{"formula": "CdPtY(110) surface", "sg": "I4mm", "case": "12.9 Å slab", "xc": "DFT-LDA", "vacuum work function [eV]": 4.10}
{"formula": "In2AsSb", "sg": "R3m", "case": "(11-20) surface, 11.2 Å film", "xc": "DFT (PBEsol)", "E_vac − E_VBM [eV]": 4.69}
{"formula": "In2CO", "sg": "P3m1", "xc": "DFT (PBE)", "average volume per atom [Å³/atom]": 17.1}
{"formula": "Al2Ga2InAsP4", "sg": "Cm", "xc": "PBE+D3", "computed electronic band gap [eV]": 1.50}